Computed values

1. Sn$_{3}$PSe$_{2}$ in I4/mmm, No. 139: r2SCAN+rVV10 imaginary part of the dielectric constant due to interband transitions at 0.5 eV 51, imaginary part of the dielectric constant due to interband transitions at 0.75 eV 30, imaginary part of the dielectric constant due to interband transitions at 1 eV 27, imaginary part of the dielectric constant due to interband transitions at 1.25 eV 16, imaginary part of the dielectric constant due to interband transitions at 1.5 eV 21, imaginary part of the dielectric constant due to interband transitions at 2 eV 44
2. ZnAu$_{2}$Mg$_{2}$ in P4/mbm, No. 127: r²SCAN imaginary part of the dielectric constant due to interband transitions at 0.5 eV 66, imaginary part of the dielectric constant due to interband transitions at 0.75 eV 72, imaginary part of the dielectric constant due to interband transitions at 1 eV 44, imaginary part of the dielectric constant due to interband transitions at 1.25 eV 25, imaginary part of the dielectric constant due to interband transitions at 1.5 eV 15, imaginary part of the dielectric constant due to interband transitions at 2 eV 7.1
3. Pd8Au2P in Immm: r²SCAN imaginary part of the dielectric constant due to interband transitions at 3 eV 11, imaginary part of the dielectric constant due to interband transitions at 5 eV 5.5
4. Ru$_{2}$BaB$_{2}$ in I4/mmm, No. 139: r²SCAN imaginary part of the dielectric constant due to interband transitions at 0.5 eV 25, imaginary part of the dielectric constant due to interband transitions at 0.75 eV 11, imaginary part of the dielectric constant due to interband transitions at 1 eV 7.1, imaginary part of the dielectric constant due to interband transitions at 1.25 eV 7.6, imaginary part of the dielectric constant due to interband transitions at 1.5 eV 8.5, imaginary part of the dielectric constant due to interband transitions at 2 eV 11